First-principles data

uncovered (111) face of copper, surface Cu atom (bonded to 9 Cu, and to Cl of the adsorbate; level with the adsorbate-free surface's top heavy atom; one of 7 alike) beside the adsorbed product of the step MoCl5 → MoCl4* + Cl*, adsorption density 1.14 nm⁻²; r²SCAN ΔSCF on r²SCAN+rVV10 geometries (remark: its lab check passed, but had no case like this; the product may have lower forms); binding energy E_b of the copper 2p3/2 level with respect to the Fermi energy after calibration to one experimental line: 932.63 eV; Cu 2p3/2 binding energy shift relative to the substrate peak: -0.17 eV; Cu 2p3/2 XPS shift due to initial-state effects, measured from the substrate's own peak: -0.36 eV; final-state (screening) contribution to the Cu 2p3/2 binding energy shift from the substrate line: 0.19 eV